First-principles data

Q: What does r²SCAN + T-matrix and Boltzmann transport give for Ca on Si's site in 4H-SiC (P63mc) (4H polytype, quasi-cubic (k) Si site, charge -2, no free-carrier scattering, averaged over directions) (remark: this method missed its lab check on dopants that give free carriers; the defect's scattering is probably a little low; rough, as it's largely extrapolated to long waves)?
A: The κ_lat(300 K) at a defect concentration of 1×10²¹ cm⁻³ is 74.2 W/(m·K).

Q: What does HSE06 (partly with r²SCAN force constants) + T-matrix and Boltzmann transport give for F on O's site in monoclinic HfO2 (P21/c) (threefold O site, charge +1, no free-carrier scattering, averaged over directions) (remark: the same calculation in r2SCAN missed its lab check on dopants that give free carriers; the defect's scattering is probably a little low; the host's anharmonic force constants fit less well than usual)?
A: The lattice heat conductivity for 1 × 10¹⁷ defects per cubic centimetre at 300 K is 13.1 W/(m·K), the k_L (300 K, defect conc. 1e18 cm⁻³) is 13.0 W/(m·K), the lattice thermal conductivity at 300 K for a defect concentration of 1 × 10¹⁹ cm⁻³ is 13.0 W/(m·K), the lattice thermal conductivity (LTC) with 1 × 10^20 defects/cm^3 at T = 300 K is 12.5 W/(m·K) and the κ_lat(300 K) at a defect concentration of 1×10²¹ cm⁻³ is 9.94 W/(m·K).

Q: What does PBEsol (partly with r²SCAN force constants) + T-matrix and Boltzmann transport give for an Y-for-In substitution (YIn) in zinc indium gallium oxide (ZnInGaO4) (No. 160) (ordered model, neutral, 1e20 defects/cm³, averaged over directions) (remark: the same calculation in r2SCAN missed its lab check; the real, disordered material conducts heat much less well)?
A: The lattice thermal conductivity κ_L at 300 K in the mass-only approximation for defect scattering is 23.0 W/(m·K) and the lattice thermal conductivity κ_L at 300 K including only the force-constant perturbation of the defect is 22.6 W/(m·K).

Q: What does r²SCAN + T-matrix and Boltzmann transport give for C on Si's site in β-Si3N4 (P63/m) (neutral, 1e20 defects/cm³) (remark: this method missed its lab check; this method makes the pure crystal's conductivity far too high)?
A: The κ_lat perpendicular to c at 300 K is 116 W/(m·K) and the κ_ph(300 K) along c is 245 W/(m·K).

Q: What does HSE06 (partly with r²SCAN force constants) + T-matrix and Boltzmann transport give for a Ge-for-Ga substitution (GeGa) in corundum-type Ga2O3 (charge +1, no free-carrier scattering, averaged over directions) (remark: the same calculation in r2SCAN missed its lab check on dopants that give free carriers; the defect's scattering is probably a little low)?
A: The lattice heat conductivity for 1 × 10¹⁷ defects per cubic centimetre at 300 K is 14.7 W/(m·K), the k_L (300 K, defect conc. 1e18 cm⁻³) is 14.7 W/(m·K), the lattice thermal conductivity at 300 K for a defect concentration of 1 × 10¹⁹ cm⁻³ is 14.7 W/(m·K), the lattice thermal conductivity (LTC) with 1 × 10^20 defects/cm^3 at T = 300 K is 14.4 W/(m·K) and the κ_lat(300 K) at a defect concentration of 1×10²¹ cm⁻³ is 12.8 W/(m·K).

Q: What does r²SCAN + T-matrix and Boltzmann transport give for interstitial Ni (Ni_i) in cubic diamond (C) (neutral) (remark: this method missed its lab check; rough, as it's largely extrapolated to long waves)?
A: The κ_lat(300 K) at a defect concentration of 1×10²¹ cm⁻³ is 72.5 W/(m·K).

Q: What does HSE06 (partly with r²SCAN force constants) + T-matrix and Boltzmann transport give for an Au-for-Si substitution (AuSi) in zincblende Ge0.5Si0.5 (ordered model, charge -1, no free-carrier scattering) (remark: the same calculation in r2SCAN missed its lab check on dopants that give free carriers; rough, as its electronic state depends on the k-points; the real, disordered material conducts heat much less well; the force constants are rough)?
A: The lattice heat conductivity for 1 × 10¹⁷ defects per cubic centimetre at 300 K is 129 W/(m·K), the k_L (300 K, defect conc. 1e18 cm⁻³) is 108 W/(m·K), the lattice thermal conductivity at 300 K for a defect concentration of 1 × 10¹⁹ cm⁻³ is 68.0 W/(m·K) and the lattice thermal conductivity (LTC) with 1 × 10^20 defects/cm^3 at T = 300 K is 27.5 W/(m·K).

Task: estimate the r²SCAN + T-matrix and Boltzmann transport result for Zr on Al's site in zinc-blende AlP (F-43m) (charge +1, no free-carrier scattering, 1e20 defects/cm³) (remark: this method missed its lab check on dopants that give free carriers; the defect's scattering is probably a little low).
Answer: lattice thermal conductivity κ_L at 300 K including only the force-constant perturbation of the defect 58.5 W/(m·K)

Q: What does r²SCAN + T-matrix and Boltzmann transport give for an In-for-Mg substitution (InMg) in rocksalt MgO (charge +1, no free-carrier scattering, 1e20 defects/cm³) (remark: this method missed its lab check on dopants that give free carriers)?
A: The lattice thermal conductivity κ_L at 300 K in the mass-only approximation for defect scattering is 43.7 W/(m·K).

Q: What does HSE06 (partly with r²SCAN force constants) + T-matrix and Boltzmann transport give for In on Be's site in wurtzite BeO (P63mc) (charge -1, no free-carrier scattering, 1e20 defects/cm³) (remark: the same calculation in r2SCAN missed its lab check on dopants that give free carriers; the defect's scattering is probably a little low; from a small supercell, whose images affect the defect strongly)?
A: The κ_lat perpendicular to c at 300 K is 104 W/(m·K) and the κ_ph(300 K) along c is 114 W/(m·K).

Task: estimate the PBEsol (partly with r²SCAN force constants) + T-matrix and Boltzmann transport result for interstitial As (As_i) in cubic BN (charge +3, no free-carrier scattering) (remark: the same calculation in r2SCAN missed its lab check on dopants that give free carriers; the defect's scattering is probably a little low).
Answer: lattice heat conductivity for 1 × 10¹⁷ defects per cubic centimetre at 300 K 861 W/(m·K), k_L (300 K, defect conc. 1e18 cm⁻³) 803 W/(m·K), lattice thermal conductivity at 300 K for a defect concentration of 1 × 10¹⁹ cm⁻³ 562 W/(m·K) and lattice thermal conductivity (LTC) with 1 × 10^20 defects/cm^3 at T = 300 K 227 W/(m·K)

Q: What does PBEsol (partly with r²SCAN force constants) + T-matrix and Boltzmann transport give for an Ag-for-In substitution (AgIn) in zincblende InP (No. 216) (charge -2, no free-carrier scattering, 1e20 defects/cm³) (remark: the same calculation in r2SCAN missed its lab check on dopants that give free carriers; the defect's scattering is probably a little low; the change in the bonds probably reaches beyond the atoms calculated)?
A: The lattice thermal conductivity κ_L at 300 K for a boundary mean free path of 20 nm is 3.65 W/(m·K), the lattice thermal conductivity κ_L at 300 K for a boundary mean free path of 100 nm is 8.11 W/(m·K) and the lattice thermal conductivity κ_L at 300 K for a boundary mean free path of 1000 nm is 16.9 W/(m·K).